According to harmonic transition-state theory on rev-vdW-DF2, the reaction ring-C6* → chain-C6* on Al/Co-terminated CoAl(110) (chain-C6: a chain of bare carbon atoms, ring-C6: a ring of bare carbon atoms) (remark: this method missed its lab check on barriers) has a log10(kf/s⁻¹) at 200 °C of 5.5, a log10(kf/s⁻¹) at 300 °C of 6.9, a log10(kf/s⁻¹) at 400 °C of 7.9 and a log10(k_rev/s⁻¹) at 300 °C of -9.3. According to RPBE//rev-vdW-DF2, the reaction NH3* → NH2* + H* on Si-terminated C49-TiSi2(021) (axes a < c < b) has an activation barrier relative to the adsorbed reactant of 0.72 eV and an ETS relative to the gas-phase reactant of 0.43 eV. According to PBE0-D3(BJ) on r2SCAN+rVV10 geometries, the reaction Si-H + H2O → Si-OH + H2 of one molecule with one Si-H bond in silicon-rich hydrogenated amorphous silicon nitride (SiN:H) with 13% H (modelled as Si52N56H16) (at one 1.49 Å bond picked for a low transition state, with the attacked Si bonded to 1 H, 2 N and 1 Si, and the leaving H to 1 Si) (remark: barely checked against measurements; the glass is a bond-switching model; probably about 0.2 eV too low, to judge by coupled cluster on molecules) has a transition state energy ETS (referenced to the free gas and pristine glass) of 0.73 eV and an Ea (from the molecule's lowest state next to the bond) of 0.72 eV. At the scalar-relativistic MP2 level, the selenium–yttrium neutral-atom pair in isolation (vs. Ecm, classical scattering on the repulsive part of V(r), lowest state found) (remark: not checked against measurements; less sure, as one determinant describes the pair poorly) shows a transport cross section at 100 eV of 4.71 Å², a transport cross section at 300 eV of 2.86 Å², a transport cross section at 1000 eV of 1.50 Å² and a transport cross section at 3000 eV of 0.795 Å². According to r2SCAN+rVV10, MoCl5 adsorbed on α-cristobalite SiO₂(101) slab terminated by single silanols at a coverage of 4.9 nm⁻² (1.63 nm² surface unit cell) (remark: includes a surface proton's move) has a d_min(Mo_molecule–O_surface) of 1.86 Å, a d_min(Cl_molecule–H_surface) of 1.83 Å, a maximum Mo-Cl bond elongation upon adsorption of 13 % and a Bader charge of the adsorbate of -0.26 e. According to r²SCAN, a freestanding (111) thin film (t = 1.1 nm) of Rh in Fm-3m (5 atomic layers thick, top surface covered by an ordered chlorine overlayer at 8 atoms nm⁻²) (remark: this method missed its lab check on elements' work functions) has a WF (avg. of top and bottom faces) of 5.13 eV. According to a mean-field microkinetic model on rev-vdW-DF2 (worse than guessing on published processes), thermal (plasma-free) ALD of Mo on Mo(110), Mo(C₆H₆)₂ + CH₃OH chemistry (doses: 10 Pa for 2 s then 100 Pa for 10 s, with 5 s purges) (remark: this model missed its lab check; the model has no sink for the precursor's carbon, so any that stays limits growth; saturation is unsure, as dense layers rebuild the surface; no growth of Mo, with solid C favoured; that may be false, as this functional puts deposition too far uphill; the precursor alone deposits more if its residues can form a compound) has a net Mo gain per ALD cycle at a substrate temperature of 400 °C of 0.00 atoms/nm². At the r2SCAN-D4//ωB97X-D3(BJ) level, dissociative electron ionisation of an isolated PbO molecule (products: Pb, O⁺, 2 e⁻) (remark: not checked against measurements; an atom's spin-orbit lowering may be too small) shows a minimum energy thermochemically required for the reaction at 0 K of 17.79 eV. According to r²SCAN, a Ga atom (bonded to 4 O; 3.40 Å from the defect) at interstitial H (charge -1; as H on metal; nearest metals In at 1.8 Å, In at 2.0 Å, In at 3.3 Å, Zn at 3.4 Å and Ga at 3.4 Å) in a-InGaZnO₄ (low density, 5.53 g/cc) (remark: not checked against measurements; a learned potential made the glass; usually not the lowest form at this charge; without the cell's charged background, about 0.2 eV higher per unit of positive charge; with the core hole its sign may differ) has a Ga 1s XPS binding energy shift (initial-state approximation) referenced to the mean of all Ga sites in the defect-free film of -0.54 eV and an initial-state ΔBE(Ga 1s) vs. the same atom without the defect of -0.18 eV. According to transition-state theory on rev-vdW-DF2//r2SCAN+rVV10, the reaction [C4H4N]* + MoO2Cl2 → Cl* + [C4H4N]MoO2Cl* at a full inhibitor layer of pyrrole (bound by pyrrole → C4H4N* + ½ H2; 3.9 per nm²) on clean TiN(100) (10 Pa gas pressure, 1.78 nm² cell) (remark: not checked against measurements; its electronic state is in doubt; other bonds change too; with estimated vibrations) has an activation energy of the reaction from the adsorbed state, from the local Arrhenius slope at 400 °C of 0.69 eV, a log10[k(400 °C)/s⁻¹] for the adsorbed precursor state reacting of 8.1, a base-10 logarithm of the reverse rate coefficient in s⁻¹ at 400 °C of 9.8 and a log₁₀ of the forward reaction rate per surface site (s⁻¹) at 400 °C, back reaction ignored of 4.1. At the ωB97M-V//ωB97X-D3(BJ) level, gaseous Mn(CO)2 (name: dicarbonylmanganese) shows a cation relaxation energy (E_relaxed − E_neutral geometry) of -0.45 eV. According to RPBE//rev-vdW-DF2, the reaction Ni(tmeda)* → Ni* + tmeda* on Ni(111) (tmeda: tetramethylethylenediamine) (remark: DFT didn't follow the whole path) has an activation barrier relative to the adsorbed reactant of 1.74 eV.